When Au2In2PbSb [R3m] is calculated with r²SCAN, the density of states within about 0.2 eV of the Fermi level is 0.323 states/eV per atom.
When HfZrGa [#129] is calculated with HSEsol, the density of states within about 0.2 eV of the Fermi level is 0.685 states/eV per atom.